Simulation summary

| Formula | Symmetry | Case | Functional | Remark | Result |
|---|---|---|---|---|---|
| (0001) face of beta-Si3N4 carrying 6.0 NH2 and 6.0 NH groups per square nanometer | - | etch step (*N)2(*NH)Si(CF3) + HF(g) → (*N)2(*NH)SiF + CHF3(g) (HF replacing CF3), 1.50 nm² surface cell | r2SCAN+rVV10 | charges from the smooth valence density | Bader charge of the reacting Si atom at the transition state 2.89 e; Bader charge of the reacting C atom at the transition state 1.41 e; Bader charge of the reacting F atom at the transition state -0.80 e; Bader charge of the reacting H atom at the transition state 0.59 e |
| bare m-HfO2(001) surface | - | Cl atom (bonded to Ti, and to Hf of the surface) of intact adsorbed TiCl4, areal coverage of 0.95 per square nanometer | PBEsol ΔSCF on r2SCAN+rVV10 geometries | not checked against measurements; the surface is metastable, as it has a lower form; at best metastable, as a reacted form is lower | core-level Cl 2p3/2 binding-energy shift (relative to Cl bonded to Ti in gaseous TiCl4) -1.13 eV |
| gaseous RuCl3(NH2) | - | name: amidotrichlororuthenium | binary-encounter-Bethe (BEB) theory on G0W0 levels//ωB97X-D3(BJ) | not checked against measurements | total electron-impact ionization cross section at 10 eV 0.0995 Å²; total electron-impact ionization cross section at 12 eV 0.786 Å²; total electron-impact ionization cross section at 15 eV 3.36 Å²; total electron-impact ionization cross section at 20 eV 7.81 Å²; total electron-impact ionization cross section at 30 eV 13.6 Å²; total electron-impact ionization cross section at 50 eV 18.1 Å² |
| a 5-layer stack of H-MoTe2 in AbA CaC AbA BcB CaC stacking | - | sites lettered from the bottom, anions in capitals | optB86b-vdW | not checked against measurements | valence band maximum relative to the vacuum above -5.029 eV; conduction band minimum relative to the vacuum above -4.234 eV |
| Co_i in amorphous MgAl2O4 | - | +3 charge state, Fermi level at the middle of the gap, averaged over supercells using the most stable site in each | HSE06 on r2SCAN geometries | not checked against measurements; a learned potential made the glass | solution energy (against a free Co atom) -0.48 eV |
| solid C12H37B2N5Si2 (SMILES CN(C)B(N[Si](C)(C)C)N(B(N(C)C)N(C)C)[Si](C)(C)C) | - | molecular crystal in the P21/c structure, primitive cell of 4 formula units | r2SCAN-D4//rev-vdW-DF2 | the same calculation in rev-vdW-DF2 missed its lab check on differences between like compounds | static sublimation energy (no vibrations) 105.0 kJ/mol; sublimation enthalpy at 298 K 101.1 kJ/mol; D4 dispersion part of the static sublimation energy 75.6 kJ/mol |
| H-covered Ge(110) with one adatom bound to each topmost Ge | - | etch step (*Ge)(*GeH)2Ge• + CHF3(g) → (*Ge)(*GeH)2GeF + CHF2(g) (the dangling bond taking F from CHF3), 1.36 nm² surface cell | r2SCAN+rVV10 | its k-points omit Γ, so the gap may be too wide | lowest unoccupied level of the slab (after the step, with any gaseous product gone, relative to vacuum) -3.05 eV |
| the reaction AlCpCl2* → AlCl2* + (Cp)* on Al-terminated Ni2Al3(10-11) | - | - | rev-vdW-DF2 | this method puts whole depositions too far uphill | reaction energy (each species adsorbed separately) -0.28 eV |
| clean diamond(100) in the symmetric-dimer (2×1) structure | - | surface C atom (bonded to 3 C, and to Cl of the adsorbate; 0.1 Å above the adsorbate-free surface's top heavy atom) beside intact adsorbed MoO2Cl2, areal coverage of 0.99 per square nanometer | HSE06 ΔSCF on r2SCAN+rVV10 geometries | its lab check passed, but had no case like this; partly dissociated, with a bond stretched by over 18% | core-level C 1s binding energy (from the vacuum level of the adsorbate-free surface, calibrated to one measured line) 291.99 eV; core-level C 1s binding-energy shift (relative to the substrate's own line) 0.99 eV |
| wurtzite GaN | - | fluorine interstitial next to the fluorine interstitial, Cs geometry, charge q = -2 | PBEsol at r2SCAN's lattice | - | bond length F-Ga (the shortest at the defect, 72-site cell, one k-point) 1.927 Å; bond length F-Ga (the 2nd shortest at the defect, 72-site cell, one k-point) 1.935 Å |
| bare TiN(100) slab | - | one impact of a neutral 15 eV Ar atom, incident along the normal, aimed at a point 0.1 Å from the highest Ti atom, on a line that passes 0.10 Å from Ti 0.2 Å below the top and 0.10 Å from N 2.2 Å below the top, slab at 0 K, at the moment of the greatest force on the projectile | r2SCAN | not checked against measurements; one trajectory, not a mean | potential energy (relative to the slab at rest and the projectile far away) 9.86 eV |
| non-crystalline Al2O3 layer over a non-crystalline SiO2 underlayer | - | O atom (bonded to 3 Al at 1.78 to 1.83 Å; 2.5 Å from the defect's centre; 0.6 Å into the amorphous Al2O3 from the interface) at interstitial H (charge -1; 1.4 Å into the amorphous SiO2 from the interface) in a stack | HSE06 | one small model of the interface | intrinsic-atomic-orbital (IAO) charge of O (ground state) -0.92 e |
| amorphous multicomponent oxide with In, Ga and Zn cations in a mole ratio of 10:1:1 | - | O atom (bonded to 4 In; 2.81 Å from the defect) at an O vacancy (charge 0; the missing O was bonded to 4 In; nearest metals In at 1.4 Å, In at 2.1 Å, In at 2.2 Å, In at 2.5 Å and In at 3.8 Å) | LAK on r2SCAN geometries | such values missed their lab check; a learned potential made the glass; it may ionize in a larger cell | quadrupole coupling C_Q of ¹⁷O 1.89 MHz |
| non-crystalline In-Ga oxide of metal composition In:Ga = 2:1 | - | O atom (neighbours Ga at 1.86 Å (which has 4 O), Ga at 1.88 Å (4 O), In at 2.08 Å (5 O); 1.87 Å from the defect) at an O vacancy (charge +2; the missing O was bonded to 3 In and 1 Ga; nearest metals Ga at 2.1 Å, In at 2.4 Å, In at 2.6 Å, Ga at 3.2 Å and In at 3.3 Å), 1 eV line broadening, absolute energy scale set by the measured peak of ZnO | LAK with a full core hole on r2SCAN geometries | such values missed their lab check; a learned potential made the glass | onset of the O K-edge absorption (where the cross-section reaches 0.25 Mb) 532.38 eV; centroid of the O K-edge absorption (over 528 to 548 eV) 538.74 eV; peak energy of the O K-edge absorption (1st of 2 peaks) 534.7 eV; peak energy of the O K-edge absorption (2nd of 2 peaks) 546.2 eV |
| the reaction Ru(acac)* → Ru* + acac* on Al/Ru-terminated RuAl(110) | - | acac: acetylacetonate | rev-vdW-DF2 | this method puts whole depositions too far uphill | reaction energy (each species adsorbed separately) -0.04 eV |
| monoclinic BiSbTe3 | P2/m | rhodium atom occupying an antimony lattice site, atomically ordered alloy | HSE06 | this method missed its lab check | only stable charge 0.00 e |
| H2O adsorbed on Mo(110) precovered with 2.3 (EtCp) per nm² | - | 1.75 nm² cell | rev-vdW-DF2 | - | net Bader charge on the adsorbate -0.08 e; work function change on adsorption -0.08 eV; highest harmonic wavenumber of the adsorbate 3559 cm-1 |
| CH3CHCHC on Ir(100) | - | - | rev-vdW-DF2 | - | net Bader charge on the adsorbate -0.29 e; work function change on adsorption (one adsorbate per 1.19 nm²) -0.66 eV; highest harmonic wavenumber of the adsorbate 3025 cm-1 |
| amorphous In-Ga oxide (In:Ga = 1:2) | - | O atom (bonded to 3 Ga; 3.99 Å from the defect) at interstitial H (charge +1; as a hydroxyl; nearest metals Ga at 2.4 Å, In at 2.6 Å, In at 2.7 Å, In at 3.0 Å and Ga at 3.1 Å) | HSE06 on r2SCAN geometries | such values missed their lab check; a learned potential made the glass | quadrupole coupling C_Q of ¹⁷O 5.69 MHz |
| a-In-Ga-Zn-O (In:Ga:Zn = 1:3:2) containing an H_i defect | - | Fermi level at the conduction band edge, relative to ½H2 | HSE06 | a learned potential made the glass; the activation energy is too high, to judge by measurements | standard deviation over samples of the lowest formation energy plus long-range migration barrier (charge +1) 0.05 eV |
| Se grain-boundary diffusion in fcc Ag along the Σ5 (210)[001] symmetric tilt boundary | - | - | RPBE | the same calculation in r2SCAN missed its lab check | migration barrier of the pair of substitutional Se and a vacancy on Ag sites (along [001]) 0.53 eV |
| reaction Co(acac)3* + H* → Co(acac)2* + Hacac* on Co/Si-terminated CoSi(100) precovered with 10.2 H per nm² | - | 1.56 nm² cell, Hacac: acetylacetone (enol), acac: acetylacetonate | harmonic transition-state theory on r2SCAN+rVV10//rev-vdW-DF2 | the same calculation in rev-vdW-DF2 missed its lab check on clean surfaces' barriers; the energy of spin polarization is rev-vdW-DF2's; the barrier may be too low, as DFT didn't follow the whole path; DFT didn't follow the whole path; the slab's lower magnetic state isn't used; may be too fast, as any rise to the separated fragments isn't counted | log10 of the forward rate constant in s⁻¹ (200 °C, per site at unit coverages) 2.3; log10 of the forward rate constant in s⁻¹ (300 °C, per site at unit coverages) 3.7; log10 of the forward rate constant in s⁻¹ (400 °C, per site at unit coverages) 4.7 |
| hexagonal La2O3 | P-3m1 | fluorine atom occupying an oxygen lattice site next to a hafnium atom occupying a lanthanum lattice site, global-minimum configuration found for each charge state | DD-r2SCAN | not checked against measurements | relaxation volume (charge +1, Fermi level at the valence band top) -2.7 Å³; relaxation volume (charge +1, Fermi level at the conduction band bottom) -2.3 Å³ |
| Ru(0001)-p(2×2)-O (θ = 1/4, hcp sites) | - | Cl atom (bonded to P; one of 3 alike) of intact adsorbed PCl3, areal coverage of 0.99 per square nanometer | r2SCAN+rVV10 | at best metastable, as a reacted form is lower | bond length Cl-P 2.06 Å; height above the adsorbate-free surface's top heavy atom 2.1 Å |